GdAl in Pbcm, (111) surface / r²SCAN / surface energy γ 1.2 J m⁻²
monoclinic GeSiB5 in P21/c, no. 14 / r²SCAN / incompressibility 163 GPa
trigonal AlZnNi3Si5 in P3m1, no. 156 / r²SCAN / cell volume per atom 14 Å3/atom
orthorhombic Fe3VB4 in Pmm2, no. 25, Cu in dilute solid solution / r²SCAN / Cu solution energy E_sol 0.94 eV / heat of solution of copper at its solubility limit 0.94 eV / volume change per Cu solute atom -0.4 Å³ / heat of solution at saturation minus that from the element 0.00 eV
Ag3Hg2Zn2 in I4/mmm, (107) surface / r²SCAN / surface energy γ 0.6 J m⁻²
half-Heusler LiMgSb in F-43m, temperature: 1200 / PET-MAD, by classical dynamics at 300 K / linear thermal expansivity at 300 K by molecular dynamics using a universal machine-learned force field 19.4 ×10⁻⁶ K⁻¹
orthorhombic AlMgAgTe3 in C2221, no. 20 / r²SCAN+rVV10 / cell volume per atom 31 Å3/atom
GeSi in P21, (21-2) surface / r²SCAN (remark: may be polar) / surface energy γ 1.4 J m⁻²
triclinic MnKS2 in P-1, no. 2 / r²SCAN / largest site-resolved magnetic moment 3.65 μ_B / Js 0.00 T / FM stabilisation energy against the most favourable competing order -52.3 meV per magnetic atom
monoclinic Mg3S3Cl4 in Cm, no. 8 / r²SCAN / crystal density 2.24 g/cc / energy above the convex hull of competing phases 109 meV atom⁻¹ / E_coh per atom 3.44 eV per atom
orthorhombic Cd2Rb2BrCl5 (201) surface in Pmc21, no. 26 / r²SCAN+rVV10 / surface energy γ 0.3 J m⁻²
monoclinic OsRu3GeSi3 (100) surface in P21, no. 4 / r²SCAN / r²SCAN adsorption energy E_ads of molecularly adsorbed CH4 -0.19 eV
cubic SnInPt in F-43m, no. 216 / r²SCAN / modulus of rigidity (G) 32 GPa / Young modulus 86 GPa
triclinic Li5K27Si32 in P1, no. 1 / HSE / calculated band-gap energy 2.2 eV
BaWS4 in I41/acd, (112) surface / r²SCAN+rVV10 / surface energy γ 0.3 J m⁻²
CuAuGa2S4 in I-4 / r²SCAN / formation energy per atom -0.6 eV per atom
α-magnesium pyrophosphate (110) surface / r²SCAN / valence band maximum below the vacuum level 7.6 eV
tetragonal Sc2Ba2O5 in P4/mmm, no. 123 / r²SCAN / calculated band-gap energy 1.9 eV
W2Tc2O13 in C2, (001) surface / HSE06, as a correction to r²SCAN+U+rVV10 / ionization potential from the HSE06 hybrid functional 9.25 eV / EA (HSE06, most stable surface) 5.61 eV
triclinic TcNb10Bi4TeO36 in P-1, no. 2 / r²SCAN (remark: the magnetic order is undecided) / largest site-resolved magnetic moment 1.62 μ_B / Js 0.05 T / FM stabilisation energy against the most favourable competing order 0.0 meV per magnetic atom
monoclinic Mg5Ag4Ca5F24 in P21/c, no. 14 / r²SCAN / incompressibility 79 GPa
orthorhombic AlCoSi (100) surface in Pnma, no. 62, no spin / r²SCAN / surface energy γ 1.7 J m⁻²
orthorhombic CaBa2B2N4 (112) surface in Cmmm, no. 65 / r²SCAN+rVV10 (remark: may be polar) / surface energy γ 1.1 J m⁻²
monoclinic W3Te2Se4 (001) surface in Cm, no. 8 / r²SCAN+rVV10 / surface energy γ 0.2 J m⁻²